DFT results

compound & space group & case & functional & calculated widest gap near the Fermi level [eV] & calculated gap between filled and empty levels [eV] \\
\hline
Ba$_6$Ni$_5$O$_{15}$ (barium nickel oxide) & R32, No. 155 & neutral nickel vacancy (site 1 of 3), 26-atom supercell & DFT-PBEsol & 0.845 & 0.000 \\
Rb$_6$Zn$_3$PTe$_5$ & P1, No. 1 & middle pair & r2SCAN+D3(BJ) & 1.467 & 0.732 \\